Calculated properties

[SCAN] tetragonal Mg₃TiRh₄ intermetallic (P4/mmm): electronic density of states near the Fermi level (within about 0.4 eV) = 0.383 states/eV per atom
[GGA-PBEsol] tetragonal AgInGa₂ intermetallic (P4/mmm): electronic density of states near the Fermi level (within about 0.4 eV) = 0.358 states/eV per atom
[r²SCAN] orthorhombic Ca₂GeS₄ (Fddd), (001) face, film thickness 7.5 Å: computed energy gap = 2.8 eV
[GGA-PBEsol] IrNi5 (Amm2), (010) surface, 3.8 Å film: electronic density of states near the Fermi level (within about 0.2 eV) = 1.676 states/eV per atom, spin polarization near the Fermi level = -50.74 %, largest on-site spin moment = 0.836 Bohr magnetons
[DFT-LDA] ScVB4 (P6/mmm), (11-20) surface, 9.1 Å film: electron work function = 5.0 eV
[HSE] Na2MnSiO4 (Pc), Sr substituting for Na (site 1 of 2), 1 in 8 (remark: doubtful: the moment doesn't fit the electron count, so bands are partly filled on this k-mesh): computed largest energy gap near the Fermi level = 3.099 eV, computed ε(lowest unoccupied) − ε(highest occupied) = 0.000 eV, cell spin magnetic moment = 20.75 Bohr magnetons, largest on-site spin moment = 4.535 Bohr magnetons
[GGA-PBEsol] tetragonal zirconium titanium nitride (Zr₃Ti₂N₅) (I4/mmm), (001) face, film thickness 11.1 Å: surface formation energy = 1.3 J/m^2
[r²SCAN] triclinic indium gallium arsenide (In₄Ga₃As₇) (P1), neutral V_Ga center (site 3 of 3), relative to the pure elements, supercell of 28 atoms: E_f = 3.7 eV
[optB86b-vdW] orthorhombic calcium palladium oxide (CaPdO₃) (Cmcm), neutral Pd_Ca center, 30-atom host supercell: cell spin magnetic moment = 1.999 Bohr magnetons, largest on-site spin moment = 0.917 Bohr magnetons
[GGA-PBEsol] monoclinic Hg₄Si₃GeS₄ (Cm): mean Si–neighbor distance (3 nearest neighbors) = 2.329 Å
[SCAN] cubic NbFe intermetallic (Pm3̄m): computed energy gap = 0.0 eV
[GGA-PBEsol] tetragonal holmium ruthenium germanide (HoRu₂Ge₂) (I4/mmm): atomic volume = 17 Å³/atom
[optB88-vdW] WPtAu (P4/nmm) (remark: doubtful: it includes the strain energy of another functional's geometry): formation energy = -0.1 eV per atom
[DFT-LDA] orthorhombic zirconium hafnium oxide (Zr₃HfO₈) (Pmm2), N_O center (site 1 of 6), 12.5% N doping: cell spin magnetic moment = 1 Bohr magnetons, largest on-site spin moment = 0.272 Bohr magnetons
[BEEF-vdW] rhombohedral molybdenum nickel silicide (MoNi₂Si₃) (R3m): electronic density of states near the Fermi level (within about 0.4 eV) = 0.475 states/eV per atom
[r²SCAN] trigonal sodium thallium chromium chloride (NaTl₂CrCl₆) (P3̄m1), (112̄0) face, film thickness 13.8 Å: computed energy gap = 2.4 eV
[GGA-PBEsol] Au2Cu3Zn3 (Pmmm), Ni substituting for Cu (next to 4 Au, 4 Cu and 4 Zn), 1 in 12: ΔE_sub = 0.0 eV
[N12] Ca2Pt2Sn (Immm), (100) surface, 6.7 Å film (remark: doubtful: it includes the strain energy of another functional's geometry): surface formation energy = 1.0 J/m^2
[DSH] trigonal lead cadmium selenide (Pb₂CdSe₃) (P3̄m1): computed largest energy gap near the Fermi level = 0.873 eV, computed ε(lowest unoccupied) − ε(highest occupied) = 0.873 eV
[r²SCAN] trigonal Ti₂AgAl₃ intermetallic (P3m1), (112̄0) face, film thickness 8.7 Å: electron work function = 3.8 eV
[SOGGA] SrMgZn2Ge2 (P-3m1): electronic density of states near the Fermi level (within about 0.4 eV) = 0.209 states/eV per atom
[PET-MAD-S 1.6 (machine-learned potential)] La3Al4 (Immm) (remark: doubtful: it relaxed to a cell whose proportions differ from the given one's by over 8%): G_VRH = 20.97 GPa, VRH-averaged elastic modulus E = 54.47 GPa, max. Γ phonon freq. (computed cell) = 313.7 cm-1, Hill-averaged Poisson ratio = 0.299, vL (polycrystal) = 3.985 km/s, polycrystalline shear wave velocity = 2.134 km/s
[GGA-PBEsol] tetragonal Ta₅Fe intermetallic (P4/mmm): polycrystalline shear wave velocity = 2.080 km/s, Debye temperature ΘD from the average sound velocity = 274.1 K
[r2SCAN+SOC] orthorhombic LaZn₂GaAl intermetallic (Imm2), (010) face, film thickness 10.5 Å: electronic density of states near the Fermi level (within about 0.2 eV) = 0.522 states/eV per atom
[GGA-PBEsol] trigonal La₃Pd₂CuIn₃ intermetallic (P31m), neutral Cu_In center, 27-atom host supercell: electronic density of states near the Fermi level (within about 0.4 eV) = 0.618 states/eV per atom
[r2SCAN+D4] orthorhombic strontium calcium mercury phosphide (SrCaHgP₂) (Cmc2₁), (100) face, film thickness 8.5 Å: electron affinity (EA) = 3.0 eV
[TASK] orthorhombic strontium lead zirconium selenide (SrPbZr₂Se₆) (Pmn2₁): computed energy gap = 1.3 eV
[HSE] chalcopyrite MgSiAs2 (I-42d): formation energy = -0.4 eV per atom
[GGA-PBEsol] trigonal calcium palladium arsenide (Ca₂Pd₆As₃) (P31m): electronic density of states near the Fermi level (within about 0.4 eV) = 0.361 states/eV per atom
[EAM (force field)] trigonal Co₆PdNi intermetallic (P3m1), (112̄0) face, film thickness 5.0 Å: surface formation energy = 2.1 J/m^2
[MACE-MPA-0 (machine-learned potential)] TiNbMn4 (P-3m1): atomic volume = 13 Å³/atom
[r²SCAN] orthorhombic CsPS₃ (Immm), neutral V_Cs center, relative to the pure elements, supercell of 40 atoms: E_f = 4.6 eV